When Bi2SrO6 (P-31m) is measured, the optical gap is 1.93 eV (diffuse reflectance). r²SCANh gives trigonal Bi2SrO6 (space group P-31m) (structure from r2SCAN relaxation) a calculated band gap of 2.55 eV.